α-Ga, (0 1 0) face, 7.7 Å thick film
functional: PET-OMAD-S (machine-learned potential)
γ_surf: 0.84 J/m^2
observed: Ga (Cmce): mean surface energy 0.77 J/m² (293 K)

LaSO (Cmce), (110) surface, 8.2 Å film
functional: SevenNet-0 (machine-learned potential)
γ_surf: 0.73 J/m^2

PdNiGe₂ (No. 31), (1 0 0) face, 5.3 Å thick film
functional: PBE
remark: doubtful: it includes the strain energy of another functional's geometry
γ_surf: 1.17 J/m^2

LaHg₂ (No. 191), (112̄0) face, 12.5 Å thick film
functional: PET-MAD-S 1.6 (machine-learned potential)
γ_surf: 0.77 J/m^2

alpha-KHF2 (I4/mcm), (100) surface, 11.2 Å film
functional: r2SCAN
γ_surf: 0.29 J/m^2

B19 MoIr, (0 0 1) face, 4.8 Å thick film
functional: PET-OMAD-S (machine-learned potential)
γ_surf: 2.61 J/m^2

NiPd (No. 166), (112̄0) face, 5.4 Å thick film
functional: PBE
γ_surf: 1.69 J/m^2

Fe3Ge (Pm-3m), (111) surface, 10.5 Å film
functional: PBE
γ_surf: 1.51 J/m^2

CsPbBr₃ (No. 140), (1 0 0) face, 11.9 Å thick film
functional: LDA
γ_surf: 0.18 J/m^2

Mo2Co (I4/mcm), (101) surface, 7.4 Å film
functional: PBE
remark: doubtful: it includes the strain energy of another functional's geometry
γ_surf: 3.02 J/m^2

WMo₅ (No. 10), (1 0 0) face, 8.1 Å thick film
functional: PBEsol
γ_surf: 3.45 J/m^2

gamma-Fe, (1 1 0) face, 4.9 Å thick film
functional: PBE
γ_surf: 2.28 J/m^2
observed: Fe (γ, Fm-3m): mean surface energy 2.15 J/m² (high temperature, printed temperature unit doubtful)